formula & case & method & result \\
\hline
the third intermediate in the aqueous cleavage of the Si-Ge bond of SiH(GeH3)F-GeH3 (a cluster model of SiGe) by F⁻ & 3 further explicit waters, etchant at 1 mol/L, associative path; at this point: with the bond broken and a new group on the center & ωB97M-V/SMD//B3LYP-D4 & q_IAO(central Si) 1.35 e; IAO-derived partial atomic charge on the Ge being displaced -0.39 e; bond order (Wiberg) of the new Si–O linkage 0.35 \\
TS3 for Si–Ge bond cleavage in SiH(GeH3)(OH)-GeH3 (SiGe cluster model) by aqueous OH⁻ & 3 further explicit waters, etchant at 1 mol/L, associative path; at this point: H transfer & ωB97M-V/SMD//B3LYP-D4 & q_IAO(central Si) 1.26 e; IAO-derived partial atomic charge on the Ge being displaced -0.08 e \\
intermediate in the aqueous cleavage of the Si-Si bond of Si(SiH3)(CH3)(OH)-SiH3 (a cluster model of silicon with carbon) by water & 3 further explicit waters, in pure water, direct path with no adduct; at this point: with the bond broken and a new group on the center & ωB97M-V/SMD//B3LYP-D4 & q_IAO(central Si) 1.38 e; IAO-derived partial atomic charge on the Si being displaced -0.22 e \\
third transition state in the aqueous cleavage of the Si-Si bond of Si(OH)-Si at a corner of a ten-atom cage cut from silicon and capped with H, as on a (111) face (a cluster model of silicon) by HF2⁻ & 3 further explicit waters, etchant at 1 mol/L, associative path; at this point: 2 H transfers & ωB97M-V/SMD//B3LYP-D4 & q_IAO(central Si) 1.12 e; IAO-derived partial atomic charge on the Si being displaced -0.06 e \\
second intermediate in the aqueous cleavage of the Si-Si bond of SiH2-SiH2 in the ring SiH2(SiH2)3 (a cluster model of amorphous silicon) by HF2⁻ & 3 further explicit waters, etchant at 1 mol/L, associative path; at this point: with the bond broken and a new group on the center & ωB97M-V/SMD//B3LYP-D4 & q_IAO(central Si) 0.89 e; IAO-derived partial atomic charge on the Si being displaced -0.34 e; bond order (Wiberg) of the new Si–F linkage 0.59 \\
transition state 2 of the SiH(SiH3)2-GeH3 + HF2⁻ reaction in aqueous solution (Si–Ge scission, cluster model of SiGe) & 3 further explicit waters, etchant at 1 mol/L, associative path; at this point: Si-Ge breaks and 2 H transfers & ωB97M-V/SMD//B3LYP-D4 & q_IAO(central Si) 0.72 e; IAO-derived partial atomic charge on the Ge being displaced -0.15 e \\
the intermediate in the aqueous cleavage of the Si-Si bond of Si(GeH3)(SiH3)(OH)-SiH3 (a cluster model of SiGe) by water & 3 further explicit waters, in pure water, direct path with no adduct; at this point: with the bond broken and a new group on the center & ωB97M-V/SMD//B3LYP-D4 & q_IAO(central Si) 1.09 e; IAO-derived partial atomic charge on the Si being displaced -0.21 e \\
second intermediate in the aqueous cleavage of the Si-Ge bond of Si(OSiH3)3-GeH3 (a cluster model of SiGe under its native oxide) by F⁻ & 3 further explicit waters, etchant at 1 mol/L, associative path; at this point: with the bond broken and a new group on the center & ωB97M-V/SMD//B3LYP-D4 & q_IAO(central Si) 2.00 e; IAO-derived partial atomic charge on the Ge being displaced -0.39 e; bond order (Wiberg) of the new Si–F linkage 0.63 \\